Computed values

Ru$_9$Ir$_7$ (P3m1) by vdW-DF-cx -> density of states within about 0.4 eV of the Fermi level 0.933 states/eV per atom
β-GaS (P63/mmc), V substituting for S, 1 in 16 by MS-PBEl (remark: doubtful: the moment doesn't fit the electron count, so bands are partly filled on this k-mesh) -> net spin moment of the cell 3.881 μB, largest spin moment on one atom 2.891 μB
LiLuSTe (P3m1), (11$\bar{2}$0) surface plane, 8.2 Å slab by TASK -> ionization potential 5.53 eV
Ge$_3$N$_4$ (I4$_1$/amd), substitutional Mn impurity at the Ge site (6-fold site), 1 out of 12 by r2SCAN -> net spin moment of the cell 3 μB, largest spin moment on one atom 2.945 μB